{"compound": "Ag2InBSe4", "space_group": "I-4", "system": "Ga substituting for In, 1 in 4", "method": "r2SCAN+D3(BJ)-ATM", "theoretical largest energy gap near the Fermi level [eV]": 1.028, "theoretical E_gap (HOMO-LUMO) [eV]": 1.028}
{"compound": "CaO3Ru(001) slab", "space_group": "Pnma", "system": "5.3 Å thick layer", "method": "r2SCAN+rVV10", "remark": "doubtful: the result may have an error that comes from the set-up or the analysis", "largest on-site spin moment [μ_B]": 1.134}
{"compound": "Al5Cu(101) slab", "space_group": "P4/mmm", "system": "10.9 Å thick layer", "method": "vdW-DF3-opt2", "remark": "doubtful", "mean density of states in a window of roughly ±0.2 eV centred on E_F [states/eV per atom]": 0.366}
{"compound": "GeHf2O8Ti", "space_group": "Pmmm", "system": "Nb(Ti), 1-in-4 replacement", "method": "r2SCAN", "substitution energy E_sub [eV]": 1.66}
{"compound": "CCoLa2Mg", "space_group": "P4/mmm", "system": "P(C), 1-in-6 replacement", "method": "r2SCAN", "mean density of states in a window of roughly ±0.4 eV centred on E_F [states/eV per atom]": 0.681}
{"compound": "Co2CuPt2(010) slab", "space_group": "Imm2", "system": "7.2 Å thick layer", "method": "r2SCAN", "WF [eV]": 4.90}
{"compound": "Cs2TeCl4Br2", "space_group": "I4/mmm", "system": "(100) surface, 11.3 Å film", "method": "N12-SX", "remark": "doubtful: it includes the strain energy of another functional's geometry", "surface energy σ [J m-2]": 0.07}
{"compound": "Mg2PtS4", "space_group": "Imma", "method": "MACE-MPA-0 (machine-learned potential)", "bulk modulus K [GPa]": 64}
{"compound": "Sn2Ge7Si3", "space_group": "Cm", "system": "Bi substituting for Sn (next to 3 Ge and 1 Si), 1 in 6", "method": "MACE-MPA-0 (machine-learned potential)", "substitution energy E_sub [eV]": 0.61}
{"compound": "Ca2PdCuP2", "space_group": "P-6m2", "system": "Ag substituting for Pd, 1 in 4", "method": "optB86b-vdW", "remark": "doubtful: it includes the strain energy of another functional's geometry", "substitution energy E_sub [eV]": 0.85}
{"compound": "CuPPt5", "space_group": "P4/mmm", "system": "N(i)[0], supercell size: 28 atoms", "method": "r2SCAN", "mean density of states in a window of roughly ±0.4 eV centred on E_F [states/eV per atom]": 0.558}
{"compound": "Sr2Zn3(110) slab", "space_group": "Cmce", "system": "9.9 Å thick layer", "method": "sX-LDA", "theoretical E_g [eV]": 0.00}